Computed values

compound & space group & case & theory & remark & result & lab value \\
\hline
intermetallic Sc3Zr & P4/mmm, #123 & (110)-oriented surface, slab thickness = 6.8 Å & HSEsol & - & theoretical bandgap energy 0.00 eV & - \\
Zr2CoGe2 (zirconium cobalt germanide) & C2/m, #12 & (010)-oriented surface, slab thickness = 7.9 Å & HSE12s & - & workfunction 4.29 eV & - \\
intermetallic Au3CuIn & P2_1/c, #14 & (001)-oriented surface, slab thickness = 12.5 Å & DFT-HSE06 & doubtful: it includes the strain energy of another functional's geometry & surface energy per unit area 0.92 J m⁻² & - \\
K2PdS2 & Immm & (100) surface, 10.8 Å film & optB88-vdW & - & ionization energy 3.10 eV & - \\
HfSeTe & F-43m, #216 & - & DFT-r2SCAN & doubtful: the gap is so narrow that the bands may be crossed or inverted & theoretical smallest direct gap 0.048 eV & - \\
CrTi3TaC5 (chromium titanium tantalum carbide) & R3m, #160 & substitutional Nb on the Ti site (site 3 of 3), on 1 of 12 sublattice sites & MACE-MPA-0 (machine-learned potential) & - & substitutional energy 0.72 eV & - \\
Ga3InBP5 & R3m, #160 & - & DFT-r2SCAN & - & volume per atom 19.6 A^3/atom & - \\
MgNi6Ge6 (magnesium nickel germanide) & P6/mmm, #191 & (10-11)-oriented surface, slab thickness = 11.4 Å & DFT-PBEsol & - & workfunction 3.92 eV & - \\
intermetallic Pt5Cu & C2/m, #12 & (100)-oriented surface, slab thickness = 11.6 Å & DFT-HSE06 & doubtful: it includes the strain energy of another functional's geometry & surface energy per unit area 1.92 J m⁻² & - \\
hexagonal GaInO3 & - & substitutional Ni on the In site, on 1 of 6 sublattice sites & DFT-HSE06 & doubtful: the run may have ended in a false, metastable or unconverged electronic or spin state & theoretical max. energy gap near EF 1.454 eV; theoretical E_gap (HOMO-LUMO) 1.454 eV & undoped GaInO3 (β-Ga2O3 type, C2/m): band gap 3.3 eV (approximate) \\
intermetallic ZrAuCu & I4mm, #107 & - & MACE-MPA-0 (machine-learned potential) & without LO-TO splitting & maximum zone-center phonon frequency (no LO-TO splitting) 185 1/cm & - \\
ordered Ga0.2Al0.8N & Immm, #71 & (001)-oriented surface, slab thickness = 7.2 Å & DFT-r2SCAN & - & surface energy per unit area 3.49 J m⁻² & - \\